Calculated properties

With r2SCAN+rVV10, we obtain for indium-site gallium (Ga(In)) in InTlK2O4 (P2/m) (on 1 of 4 sublattice sites) a calculated largest Eg near the Fermi energy of 1.729 eV and a calculated highest occupied to lowest unoccupied eigenvalue gap of 1.729 eV.

With RS-DDH, we obtain for TaLaCa2O6 (Pc) a calculated largest Eg near the Fermi energy of 6.467 eV and a calculated highest occupied to lowest unoccupied eigenvalue gap of 6.467 eV.